With r2SCAN ΔSCF on r2SCAN+rVV10 geometries, we obtain for a Ni atom (in C3NiO3; bonded to 3 C, and to Si and 2 Ni of the surface) of reacted Ni(CO)4 (split into C3NiO3 (on Ni and Si) and CO (on Ni)) on bare, unpassivated NiSi(010) (space group No. 62, Pnma setting, b shortest) (coverage 0.89 per nm²) (remark: its lab check passed, but had no case like this; the thin slab distorts; the surface is metastable, as it has a lower form; other products may be lower; less sure for a transition metal in a compound) a Ni 2p3/2 binding energy shift relative to the substrate peak of 0.45 eV, a Ni 2p3/2 core-level shift excluding final-state screening, relative to the same line of the substrate of 0.28 eV and a final-state relaxation term in BE(Ni 2p3/2) − BE(substrate Ni 2p3/2) of 0.17 eV.